Calculated properties

formula, space group, functional, result
silver gallium aluminum oxide (Ag2GaAlO4), P-3m1, r2SCAN meta-GGA, silver electric field gradient (Vzz) -17.4 ×10²¹ V/m²; EFG asymmetry (Ag) 0.00; gallium electric field gradient (Vzz) 2.40 ×10²¹ V/m²; EFG asymmetry (Ga) 0.00; abs(CQ) for Ga 9.94 MHz; maximum gallium nuclear quadrupole resonance (NQR) frequency 4.97 MHz
intermetallic Y2Au3Al6, P-62m, r2SCAN meta-GGA, yttrium electric field gradient (Vzz) -1.96 ×10²¹ V/m²; EFG asymmetry (Y) 0.00
Ti2CrPt, P4/mmm, r2SCAN meta-GGA, titanium electric field gradient (Vzz) 0.75 ×10²¹ V/m²; EFG asymmetry (Ti) 0.00; abs(CQ) for Ti 4.48 MHz; maximum titanium nuclear quadrupole resonance (NQR) frequency 0.960 MHz; chromium electric field gradient (Vzz) 3.68 ×10²¹ V/m²; EFG asymmetry (Cr) 0.00
Rb2PbSbH, P21/m, r2SCAN+rVV10, lead electric field gradient (Vzz) 26.4 ×10²¹ V/m²; EFG asymmetry (Pb) 0.70; antimony electric field gradient (Vzz) -19.7 ×10²¹ V/m²; EFG asymmetry (Sb) 0.32; abs(CQ) for Sb 259 MHz; maximum antimony nuclear quadrupole resonance (NQR) frequency 76.1 MHz
Ti4Ta2C3P3, C2/c, r2SCAN meta-GGA, tantalum electric field gradient (Vzz) -1.42 ×10²¹ V/m²; EFG asymmetry (Ta) 0.80; abs(CQ) for Ta 109 MHz; maximum tantalum nuclear quadrupole resonance (NQR) frequency 21.7 MHz
C6H4INS2, P212121, r2SCAN+rVV10, nitrogen electric field gradient (Vzz) -7.56 ×10²¹ V/m²; EFG asymmetry (N) 0.58; abs(CQ) for N 3.74 MHz; maximum nitrogen nuclear quadrupole resonance (NQR) frequency 3.34 MHz; iodine electric field gradient (Vzz) 20.6 ×10²¹ V/m²; EFG asymmetry (I) 0.42
tantalum cobalt arsenide (Ta2CoAs), P21/m, r2SCAN meta-GGA, cobalt electric field gradient (Vzz) -4.60 ×10²¹ V/m²; EFG asymmetry (Co) 0.41; abs(CQ) for Co 46.7 MHz; maximum cobalt nuclear quadrupole resonance (NQR) frequency 9.83 MHz; arsenic electric field gradient (Vzz) -0.80 ×10²¹ V/m²; EFG asymmetry (As) 0.94
LaPt2Ga2, P4/nmm, r2SCAN meta-GGA, lanthanum electric field gradient (Vzz) 4.61 ×10²¹ V/m²; EFG asymmetry (La) 0.00; abs(CQ) for La 22.9 MHz; maximum lanthanum nuclear quadrupole resonance (NQR) frequency 4.92 MHz
titanium nickel silicide (Ti2Ni3Si4), Cmce, r2SCAN meta-GGA, titanium electric field gradient (Vzz) -3.70 ×10²¹ V/m²; EFG asymmetry (Ti) 0.80; abs(CQ) for Ti 22.1 MHz; maximum titanium nuclear quadrupole resonance (NQR) frequency 4.41 MHz
Ti(H2PO4)(PO4), P21/c, r2SCAN+rVV10, titanium electric field gradient (Vzz) 1.53 ×10²¹ V/m²; EFG asymmetry (Ti) 0.81; abs(CQ) for Ti 9.16 MHz; maximum titanium nuclear quadrupole resonance (NQR) frequency 1.83 MHz
intermetallic La3Ni2Sn4, C2/m, r2SCAN meta-GGA, nickel electric field gradient (Vzz) 2.74 ×10²¹ V/m²; EFG asymmetry (Ni) 0.84; abs(CQ) for Ni 10.7 MHz; maximum nickel nuclear quadrupole resonance (NQR) frequency 5.96 MHz
strontium palladium silicide (Sr4Pd3Si), Pmm2, r2SCAN meta-GGA, silicon electric field gradient (Vzz) 0.94 ×10²¹ V/m²; EFG asymmetry (Si) 0.08
intermetallic Zr2Pd3In, P-3m1, r2SCAN meta-GGA, indium electric field gradient (Vzz) -0.33 ×10²¹ V/m²; EFG asymmetry (In) 0.00; abs(CQ) for In 6.07 MHz; maximum indium nuclear quadrupole resonance (NQR) frequency 1.01 MHz
intermetallic Mg6Rh5Cu, Immm, r2SCAN meta-GGA, copper electric field gradient (Vzz) -0.78 ×10²¹ V/m²; EFG asymmetry (Cu) 0.36; abs(CQ) for Cu 4.14 MHz; maximum copper nuclear quadrupole resonance (NQR) frequency 2.11 MHz
intermetallic PdCuSn2, P-3m1, r2SCAN meta-GGA, palladium electric field gradient (Vzz) -6.79 ×10²¹ V/m²; EFG asymmetry (Pd) 0.00; abs(CQ) for Pd 108 MHz; maximum palladium nuclear quadrupole resonance (NQR) frequency 32.5 MHz; copper electric field gradient (Vzz) -4.84 ×10²¹ V/m²; EFG asymmetry (Cu) 0.00
scandium palladium oxide (Sc2PdO), C2/m, r2SCAN meta-GGA, oxygen electric field gradient (Vzz) 1.62 ×10²¹ V/m²; EFG asymmetry (O) 0.25; abs(CQ) for O 1.00 MHz; maximum oxygen nuclear quadrupole resonance (NQR) frequency 0.297 MHz
intermetallic Y3In2Ga2, C2/m, r2SCAN meta-GGA, indium electric field gradient (Vzz) -7.69 ×10²¹ V/m²; EFG asymmetry (In) 0.54; abs(CQ) for In 144 MHz; maximum indium nuclear quadrupole resonance (NQR) frequency 23.4 MHz; gallium electric field gradient (Vzz) 3.09 ×10²¹ V/m²; EFG asymmetry (Ga) 0.41
yttrium magnesium selenide (Y5MgSe6), C2/m, r2SCAN meta-GGA, magnesium electric field gradient (Vzz) -0.17 ×10²¹ V/m²; EFG asymmetry (Mg) 0.07; abs(CQ) for Mg 0.841 MHz; maximum magnesium nuclear quadrupole resonance (NQR) frequency 0.252 MHz
strontium yttrium nickel oxide (SrYNiO4), I4mm, r2SCAN+U, strontium electric field gradient (Vzz) -3.65 ×10²¹ V/m²; EFG asymmetry (Sr) 0.00; abs(CQ) for Sr 26.9 MHz; maximum strontium nuclear quadrupole resonance (NQR) frequency 4.49 MHz; yttrium electric field gradient (Vzz) -8.66 ×10²¹ V/m²; EFG asymmetry (Y) 0.00
SrAg2Ga, P63/mmc, r2SCAN meta-GGA, gallium electric field gradient (Vzz) 6.82 ×10²¹ V/m²; EFG asymmetry (Ga) 0.00; abs(CQ) for Ga 28.2 MHz; maximum gallium nuclear quadrupole resonance (NQR) frequency 14.1 MHz
intermetallic La3Mg2Ga, Cmmm, r2SCAN meta-GGA, magnesium electric field gradient (Vzz) -0.11 ×10²¹ V/m²; EFG asymmetry (Mg) 0.96; abs(CQ) for Mg 0.548 MHz; maximum magnesium nuclear quadrupole resonance (NQR) frequency 0.146 MHz; gallium electric field gradient (Vzz) 1.29 ×10²¹ V/m²; EFG asymmetry (Ga) 0.62
intermetallic La3Y2Ir2, C2/m, r2SCAN meta-GGA, yttrium electric field gradient (Vzz) 7.63 ×10²¹ V/m²; EFG asymmetry (Y) 0.72
lanthanum gallium germanide (LaGaGe), Cc, r2SCAN meta-GGA, lanthanum electric field gradient (Vzz) -2.18 ×10²¹ V/m²; EFG asymmetry (La) 0.99; abs(CQ) for La 10.9 MHz; maximum lanthanum nuclear quadrupole resonance (NQR) frequency 2.08 MHz; gallium electric field gradient (Vzz) -4.21 ×10²¹ V/m²; EFG asymmetry (Ga) 0.50
sodium lead copper fluoride (Na2PbCuF6), P21/c, r2SCAN+U, copper electric field gradient (Vzz) -23.0 ×10²¹ V/m²; EFG asymmetry (Cu) 0.09; abs(CQ) for Cu 122 MHz; maximum copper nuclear quadrupole resonance (NQR) frequency 61.1 MHz
ordered RuSb1.5P0.5, Pm, r2SCAN meta-GGA, phosphorus electric field gradient (Vzz) -7.23 ×10²¹ V/m²; EFG asymmetry (P) 0.11
silver aluminum selenide (AgAlSe2), P-4m2, r2SCAN+rVV10, selenium electric field gradient (Vzz) -16.8 ×10²¹ V/m²; EFG asymmetry (Se) 0.47
C10H20Cl2CuN4O10, P-1, r2SCAN+rVV10, copper electric field gradient (Vzz) -6.97 ×10²¹ V/m²; EFG asymmetry (Cu) 0.42; abs(CQ) for Cu 37.1 MHz; maximum copper nuclear quadrupole resonance (NQR) frequency 19.1 MHz; chlorine electric field gradient (Vzz) 35.2 ×10²¹ V/m²; EFG asymmetry (Cl) 0.16
intermetallic Sc3Ru2Sn, P4/mmm, r2SCAN meta-GGA, ruthenium electric field gradient (Vzz) 3.48 ×10²¹ V/m²; EFG asymmetry (Ru) 0.00; abs(CQ) for Ru 38.8 MHz; maximum ruthenium nuclear quadrupole resonance (NQR) frequency 11.6 MHz; tin electric field gradient (Vzz) -6.59 ×10²¹ V/m²; EFG asymmetry (Sn) 0.00
WBr2Cl2, C2/m, r2SCAN+U+rVV10, chlorine electric field gradient (Vzz) 10.3 ×10²¹ V/m²; EFG asymmetry (Cl) 0.99; abs(CQ) for Cl 20.3 MHz; maximum chlorine nuclear quadrupole resonance (NQR) frequency 11.7 MHz
C3H9Br2N, P21/c, r2SCAN+rVV10, nitrogen electric field gradient (Vzz) -2.23 ×10²¹ V/m²; EFG asymmetry (N) 0.92; abs(CQ) for N 1.10 MHz; maximum nitrogen nuclear quadrupole resonance (NQR) frequency 1.08 MHz
sodium cadmium osmium oxide (Na3Cd2OsO6), C2/m, r2SCAN meta-GGA, cadmium electric field gradient (Vzz) 6.75 ×10²¹ V/m²; EFG asymmetry (Cd) 0.27
intermetallic SrCu2Zn9, I41/amd, r2SCAN meta-GGA, strontium electric field gradient (Vzz) -0.26 ×10²¹ V/m²; EFG asymmetry (Sr) 0.00; abs(CQ) for Sr 1.92 MHz; maximum strontium nuclear quadrupole resonance (NQR) frequency 0.320 MHz; copper electric field gradient (Vzz) 2.33 ×10²¹ V/m²; EFG asymmetry (Cu) 0.44